First-principles data

DFT (LDA) run on SrIrPdGa2 (space group P4/nmm, #129), (100) surface, 6.5 Å thick film (remark: doubtful) finished: electronic density of states near the Fermi level (within about 0.2 eV) = 0.601 states/eV per atom